Simulation summary

We ran PBEsol on the band of the O-H stretch of OH bonded to Mg and Si (one mode per cell) at the reacting site after the step O-SiMe3* + MgCp2 → O-Mg(C5H5)* + Si(C5H5)Me3 (earlier: SiMe3(NMe2) binds at O-H and loses NMe2 as HNMe2) on α-cristobalite SiO<sub>2</sub>(101) surface with 4.9 single silanol groups per nm² (1.6 nm² per periodic cell) (remark: not checked against measurements; the product may have lower forms) and found that its IR intensity per cell with the field normal to the surface is 41 km/mol.
When gaseous ScH(NMe2)2 (name: bis(dimethylamido)hydridoscandium) is calculated with CCSD(T)//ωB97X-D3(BJ) (remark: not checked against measurements), the ionisation energy (vertical) is 8.08 eV, the adiabatic ionisation potential (AIP) is 7.57 eV, the adiabatic electron affinity (AEA) is 0.36 eV and the E(neutral) − E(anion) at the anion's equilibrium geometry is 0.59 eV.
We ran r2SCAN on V_C near the polar-face nitrided SiO<sub>2</sub>–4H-SiC interface (4H-SiC (0001) Si-face/SiO<sub>2</sub> after nitridation, interface 1, 3.8 Å into the 4H-SiC) (remark: one site in one model; the same calculation in HSE06 missed its lab check) and found that its thermodynamic charge-state transition energy (+2/+1) measured from the valence band top of 4H-SiC is 1.03 eV, its thermodynamic charge-state transition energy (+1/0) measured from the valence band top of 4H-SiC is 1.31 eV and its thermodynamic charge-state transition energy (0/-2) measured from the valence band top of 4H-SiC is 2.11 eV.
We ran LAK on r2SCAN geometries on an O atom (bonded to 3 In; 4.00 Å from the defect) at an O vacancy holding two H (charge +2; as one H on metal and a hydroxyl; the missing O was bonded to 3 In; nearest metals In at 2.0 Å, In at 2.3 Å, In at 2.7 Å, Zn at 2.8 Å and In at 3.5 Å) in a-InZnO (In:Zn = 5:1) (remark: such values missed their lab check; a learned potential made the glass) and found that its electric quadrupole coupling constant C_Q of the O-17 nucleus is 4.89 MHz.
We ran optB88-vdW//rev-vdW-DF2 on the step MoCl<sub>5</sub>* + SiH<sub>3</sub>* → MoCl<sub>4</sub>* + SiH<sub>3</sub>Cl* on the Mo/Si-terminated (110) facet of tetragonal MoSi<sub>2</sub> (remark: the same calculation in rev-vdW-DF2 missed its lab check) and found that its activation energy relative to the separately adsorbed reactants is 0.59 eV.
We ran G0W0@ωB97X-D3(BJ)//ωB97X-D3(BJ) on gaseous BiF3 (name: bismuth trifluoride) and found that its binding energy of occupied level 1 counted down from the HOMO, degenerate levels counted once is 12.9 eV.
We ran r2SCAN on an In atom (with a share of the trapped electrons; neighbours O at 2.10, 2.19, 2.34 and 2.63 Å; nearest metal Zn at 2.86 Å; 2.0 Å from the defect) at an O vacancy with one H 3.1 Å away (charge -1; as H on metal; the missing O was bonded to 1 In, 2 Ga and 1 Zn; the metals nearest to the vacant site are Zn at 1.6 Å, In at 2.0 Å, Ga at 2.3 Å, In at 3.2 Å and Ga at 3.4 Å) in reduced-density amorphous InGaZnO<sub>4</sub> (ρ = 5.24 g cm⁻³) (remark: such values missed their lab check, which had only other elements; a learned potential made the glass; it may ionize in a larger cell; metals trap two of the electrons, and in HSE06 such forms are almost never as stable as charge +1; the sign means little, as η is near 1) and found that its ¹¹⁵In NQCC (C_Q) is -298 MHz and its EFG asymmetry parameter η is 0.93.
We ran RPBE//rev-vdW-DF2 on the reaction of cyclopentadienylzirconium trichloride (ZrCpCl3*) with Al(CH<sub>3</sub>)<sub>2</sub>Cl* to ZrCpCl2* + Al(CH<sub>3</sub>)<sub>2</sub>Cl<sub>2</sub>* on Al-terminated D0_23 ZrAl<sub>3</sub>(110) (remark: further bonds break past the saddle) and found that its activation energy relative to the separately adsorbed reactants is 1.18 eV.